Computed values

formula & space group & theory & remark & E$_{mix}$ (ref. TiSnSSe$_3$ and ZrSnSSe$_3$, both P3m1) [meV/atom] \\
\hline
monoclinic ZrTiSn$_2$S$_2$Se$_6$ & Cm & r2SCAN+D3(BJ) & doubtful: the cell and its end members may not have kept one structure & 2.413 \\